According to r²SCAN, Sr5CaAg4Zn2 [No. 12] (at 8 GPa) has a density of states N(E) averaged over approximately EF ± 0.4 eV of 0.646 states/eV per atom. According to PET-OMAD-S (machine-learned potential), SrScSn [No. 129] (remark: without LO-TO splitting) has a highest phonon wavenumber at q = 0 (without LO–TO splitting) of 205 1/cm. At the SevenNet-l3i5 (machine-learned potential) level, Cd8Al [I4/mmm] shows a V/N of 22 A^3/atom. At the r²SCAN level, Zn6SSeTe4 [No. 156] shows a crystallographic density Dx of 5.383 g/cm3, a mean nearest-neighbour distance of 2.530 Å, a lattice parameter a of 4.187 Å, a cell length c of 20.60 Å and an average nearest-neighbor distance at the 4-coordinate Zn site of 2.570 Å. According to GGA-PBEsol, Ag3CuAl2 [No. 156] has an intrinsic resistivity at 300 K of 8 uOhm cm. According to r²SCAN+D3(BJ)-ATM, KAgBr2 [No. 129] has a reciprocal of the direction-averaged inverse hole effective mass of 1.016 m_0. At the HSE06+BSE level, Ag3SnF7 [Cm] shows an EB of the lowest-lying direct exciton of 1.030 eV. According to r²SCAN+D3(BJ), Na2YAsO4 [No. 10] (remark: without LO-TO splitting) has a highest phonon wavenumber at q = 0 (without LO–TO splitting) of 524 1/cm. At the optB86b-vdW level, BeCN2 [No. 119] (+4.5% biaxial strain in the (001) plane, other dimensions held) shows an energy relative to the unstrained structure of 22.93 meV/atom and an avg. in-plane stress (+ = tension) of 8.092 GPa. At the r²SCAN level, Na2TeO3 [P321] shows a lowest optical phonon frequency at Γ (imaginary shown as negative) of -52.13 1/cm, a relative permittivity εr (electronic contribution, averaged over directions) of 2.954, an isotropically averaged refractive index n(λ → ∞) of 1.719 and a birefringence Δn (ne − no) of -0.096. According to GGA-PBEsol, MgCdHg2Se4 [No. 121] has an isotropic shear modulus μ (Hill approximation) of 14.51 GPa, a VRH Young's modulus of 39.71 GPa, a C11 of 61.67 GPa, a C12 of 45.64 GPa and a C13 of 44.65 GPa. At the HSE level, Ti3VCN3 [No. 160] shows a calculated energy band gap of 0.0 eV. According to AM05, Cu2STe [No. 160] (remark: doubtful: it includes the strain energy of another functional's geometry) has a formation enthalpy of 0.0 eV per atom. According to r²SCAN, Sc3ZnC [No. 221] (remark: without LO-TO splitting) has a highest phonon wavenumber at q = 0 (without LO–TO splitting) of 421 1/cm. At the GGA-PBEsol level, Au2Cu2SnIn [I4mm] shows a V/N of 18 A^3/atom. According to rev-vdW-DF2, Hf2TeSe [No. 74] (remark: doubtful: it includes the strain energy of another functional's geometry) has an excess enthalpy over a mechanical mixture of P4/nmm HfTe and P4/nmm HfSe of 22.75 meV/atom.